Within RPBE//r²SCAN+rVV10, the etch step (*O)3Si(CH3) + HF(g) + H2O(g) → (*O)3SiF + CH4(g) + H2O(g) (HF replacing CH3, with H2O as the proton's relay) on amorphous SiO2 with 4.1 Si-CH3 per nm² (initial first coordination shell of one Si: O at 1.62, 1.64, 1.67 Å and C at 1.85 Å, in-plane cell area 1.45 nm²) (remark: not checked against measurements; one patch of a glass that a learned potential made; one site of one small amorphous model) is found to have a co-adsorption energy of both molecules before reaction (negative if bound) of -0.42 eV. The etch step (*Si)2(*SiCl)SiCl + H2O(g) + H2O(g) → (*Si)2(*SiCl)Si(OH) + HCl(g) + H2O(g) (H2O replacing Cl, with a second H2O as the proton's relay) on (2×1)-reconstructed Si(100) surface with each dimer atom capped by a single Cl (periodic slab with a lateral area of 1.18 nm²) was studied in HSE06-D3(BJ)//r²SCAN+rVV10 (remark: not checked against measurements), where its co-adsorption energy of both molecules before reaction (negative if bound) equals -0.43 eV, its reaction energy (from the separated reactants to the separated products) equals 0.22 eV, its reaction energy (from the separated reactants to the adsorbed products, before desorption) equals -0.54 eV and its desorption energy of both gaseous products equals 0.76 eV.